First-principles data

BaScCuTe3 (No. 63), La substituting for Ba, 1 in 6 by HSE06 => calculated maximum gap around the Fermi energy 0.714 eV, calculated ε(lowest unoccupied) − ε(highest occupied) 0.000 eV
HfZr3S7Se (No. 156), neutral antisite Se on the S sublattice (site 3 of 7), 36-atom cell, from the pure elements by SevenNet-0+D3(BJ) (machine-learned potential) => ΔEf 0.4 eV
AgMnSe2 (No. 164), (10-10) facet, 6.5 Å film by r2SCAN => E_vac − EF 5.6 eV
Cu2HgO4 (No. 88), Ag substituting for Hg, 1 in 4 by LDA+SOC => total spin magnetic moment of the cell 0.955 μB, largest local spin magnetic moment μ_spin 0.238 μB, magnitude of the largest atomic orbital magnetic moment 0.078 μB
ZnAlNO (No. 29), (100) facet, 5.5 Å film by LDA => valence band maximum below the vacuum level 5.7 eV
Zn3Al2Si3N8 (No. 6), C substituting for N (site 7 of 8), 12.5% C by LDA => electronic density of states near the Fermi level (within about 0.4 eV) 0.126 states/eV per atom
GeS2 (No. 137), C substituting for S, 1 in 16 by r2SCAN+D3(BJ) => total spin magnetic moment of the cell 1.999 μB
KYRuH6 (F-43m), Sr substituting for K, 1 in 8 by MS-B86bl (remark: doubtful: the moment doesn't fit the electron count, so bands are partly filled on this k-mesh) => total spin magnetic moment of the cell 0.778 μB, largest local spin magnetic moment μ_spin 0.051 μB
KCuS (Cmcm) by SCAN+rVV10 => calculated band gap 0.8 eV
TiGeTe4 (No. 36) by HSE06+D3(BJ) => effective mass of electrons 0.41 mₑ
Ca2Au3Zn6 (No. 189), (10-10) facet, 6.6 Å film by PBEsol => E_vac − EF 3.7 eV
Li2Ga2SeS3 (No. 5) by HSE06 => volume 21 Å³ per atom
MgZn5STe5 (No. 6) by B1WC => calculated band gap 1.9 eV
Hf3CoNi2Al3 (No. 189) by HSE06 => calculated band gap 0.0 eV
CoNi (No. 62) by EAM (force field) => volume 11 Å³ per atom
Tl2Pt2O7 (Fd-3m), Cd substituting for Tl, 1 in 8 by r2SCAN => substitution energy -0.2 eV
WMoS3Se, neutral Se vacancy in a sheet, 36-atom cell by HSE12 (remark: doubtful) => electron affinity χ 4.4 eV
Ru3Ir (No. 194), (0001) facet, 8.6 Å film by PET-OMat-S (machine-learned potential) => E_surf 2.6 J m⁻²
Au2Ag4In3Sn (No. 38) by LDA (remark: doubtful: it includes the strain energy of another functional's geometry) => ΔEf 0.0 eV atom⁻¹
Al2SSe2 (Imm2), (010) surface, 11.3 Å film by SCAN => electron affinity χ 3.7 eV
BiF2Cl, (001)-oriented film, about 14 Å thick (on the ordered crystal's own axes), with H for the outermost F by LDA => electron affinity χ 4.2 eV
InBi3Te4 (No. 139), neutral In-site vacancy, 40-atom cell by r2SCAN => mean radial displacement of the defect's first coordination shell (positive outward) -0.010 Å, greatest distance moved by any host atom 0.092 Å
Y8FeGa2 (No. 12), (110) facet, 9.5 Å film by MACE-MPA-0 (machine-learned potential) => E_surf 0.9 J m⁻²
In2Al8N8SbAs (No. 81) by TPSS (remark: doubtful) => directionally averaged hole effective mass (harmonic mean) 2.039 mₑ
RaSrNiWO6 (No. 216), N substituting for O, 1 in 24 by PBEsol (remark: not the ground state) => substitution energy 4.1 eV
MgIr4 (I4/m), (110) surface, 12.9 Å film by PBEsol => E_vac − EF 5.2 eV
Rb2VCl5Br (No. 107), neutral Br-site vacancy, 36-atom cell by PBEsol => electronic density of states near the Fermi level (within about 0.4 eV) 0.448 states/eV per atom, spin polarization near the Fermi level 99.57 %, total spin magnetic moment of the cell 5 μB, largest local spin magnetic moment μ_spin 1.197 μB
Ga3Al2NP4 (Cm) by rMS-RPBEl => effective mass of electrons 0.18 mₑ
Cs2Pb2STe2 (C2/m), (010) surface, 13.1 Å film by PBEsol => E_surf 0.2 J m⁻²
Ca2ZrO4 (No. 55), (100) facet, 5.7 Å film by SevenNet-l3i5 (machine-learned potential) => E_surf 1.3 J m⁻²
La5NS4 (R-3m) by PBEsol => electronic density of states near the Fermi level (within about 0.2 eV) 0.437 states/eV per atom
Rb3KAg2Sb2 (No. 6), Na substituting for K, 1 in 4 by PET-OMAD-S+D3(BJ) (machine-learned potential) => substitution energy 0.3 eV